According to r2SCAN on HSE06 geometries, a complex of substitutional Al on the Zn site and substitutional Cu on the Zn site in ZnO (zinc monoxide) (charge +1, spin 1/2, about Cs symmetry, nucleus: Cu with 4 O at 1.92 to 2.18 Å, part of the defect and with the most spin) (remark: transition-metal guests' couplings missed their lab check; much of the isotropic part may be the PAW potential's error; the orbital term is left out, and may be large) has a copper-63 isotropic hyperfine parameter of -219 MHz.

At the PBEsol on HSE06 geometries level, Ba on Hf's site next to interstitial Cu in monoclinic HfO2 (P21/c) (charge 0, spin 1/2, about C1 symmetry, nucleus: Cu with 4 O at 1.90 to 1.93 Å and 2 Hf at 2.55 to 2.56 Å, part of the defect and with the most spin) (remark: transition-metal guests' couplings missed their lab check; much of the isotropic part may be the PAW potential's error; the orbital term is left out, and may be large) shows a copper-63 isotropic hyperfine parameter of -240 MHz.

According to r2SCAN on HSE06 geometries, Mg on Al's site next to interstitial Cu in α-Al2O3 (R-3c) (charge +1, spin 1/2, about C1 symmetry, nucleus: Cu with 6 O at 1.94 to 2.09 Å, 1 Mg at 2.20 Å and 1 Al at 2.26 Å, part of the defect and with the most spin) (remark: transition-metal guests' couplings missed their lab check; much of the isotropic part may be the PAW potential's error; the orbital term is left out, and may be large) has a copper-63 isotropic hyperfine parameter of -257 MHz.